DFT results

Within r2SCAN, interstitial H in amorphous InGaZnO4 (cooled at 270 K/ps) (168-atom sample no. 5, Fermi level at the conduction band minimum, against ½H2) (remark: a learned potential made the glass; not checked against measurements; includes a lasting rearrangement of the glass) is found to have a formation energy of the charge -1 defect at its most stable site as an OH group with two electrons trapped alongside of -0.81 eV.